{"compound": "Si vacancy near the pseudomorphic Si0.5Ge0.5/Si(001) interface", "system": "4.8 Å into the Si from interface 1, at a site bonded to 4 Si", "method": "TASK", "remark": "one site in one model; one charge is only metastable; a nearby site is lower; a lower state of another sort isn't counted; the same calculation in HSE06 missed its lab check", "(+2/+1) charge transition level above the VBM of Si0.5Ge0.5 [eV]": -0.50}